According to r2SCAN-L, PbSiGe6C2 [Imm2, #44] (1/1 superlattice) (remark: doubtful: it includes the strain energy of another functional's geometry) has a formation enthalpy of 0.47 eV atom⁻¹.
At the SevenNet-l3i5 (machine-learned potential) level, ScHf2P [Cmcm] shows a formation enthalpy of -0.79 eV atom⁻¹.
According to rSCAN, AlB2-type WB2 [P6/mmm] (remark: doubtful: it includes the strain energy of another functional's geometry) has a formation enthalpy of -0.07 eV atom⁻¹.
According to DFT-PBEsol, Al4Co3Mn [P4/mmm, #123] has a formation enthalpy of -0.53 eV atom⁻¹.
At the rev-vdW-DF2 level, InSH [Pm] shows a formation enthalpy of -0.39 eV atom⁻¹.
According to DFT-PBEsol, Zn2Cs2AsP [P-3m1, #164] (2/2 superlattice) has a formation enthalpy of -0.40 eV atom⁻¹.
According to mBEEF, Sn2Pd3Ni3 [P21/m, #11] (2/2 superlattice) (remark: doubtful: it includes the strain energy of another functional's geometry) has a formation enthalpy of -0.32 eV atom⁻¹.
According to PET-OMat-S (machine-learned potential), Pd2Zr2La [I4/mmm, #139] has a formation enthalpy of -0.48 eV atom⁻¹.
At the rMS-RPBEl level, MnVFeSi [Pmm2] (4 + 4 superlattice) (remark: doubtful: it includes the strain energy of another functional's geometry) shows a formation enthalpy of -0.26 eV atom⁻¹.
At the PET-MAD-S 1.6 (machine-learned potential) level, WMoBC2 [Imm2, #44] (1/1 superlattice) shows a formation enthalpy of 0.25 eV atom⁻¹.
According to SevenNet-0 (machine-learned potential), Ni2CoFeZr2Hf2 [Amm2, #38] (2/2 superlattice) has a formation enthalpy of -0.41 eV atom⁻¹.
At the MACE-MPA-0 (machine-learned potential) level, CuCeSi [P63/mmc, #194] shows a formation enthalpy of -0.56 eV atom⁻¹.